Calculated properties

Fe13CoIr2 (space group P4/mmm, No. 123); DFT (r2SCAN); density of states within about 0.4 eV of the Fermi level: 0.559 states/eV per atom; spin polarisation near the Fermi level: -32.96 %; shear modulus (Hill average): 92.71 GPa; Young's modulus (Hill average): 241.4 GPa; elastic constant C11: 287.5 GPa; elastic constant C12: 164.9 GPa
Sn4Ge6S2Te7Se (space group Pm); DFT (r2SCAN); onset of strong absorption (10 per μm): 0.857 eV; reflectance at 589 nm: 71.26 %; refractive index at 589 nm: 4.722; extinction coefficient at 589 nm: 5.743; refractive index at 193 nm: 1.249; extinction coefficient at 193 nm: 1.903
Ta4VGe3 (space group I4/mcm, No. 140), (101) slab, 11.1 Å film; DFT (r2SCAN); mean distance to the nearest neighbour: 2.595 Å; distance between the film's outermost nuclei: 9.786 Å; shortest distance between two atoms: 2.460 Å
Sn3Se2S4 (space group P-1, No. 2), sheet, 2 layers; HSE06@PBE; electron affinity: 4.99 eV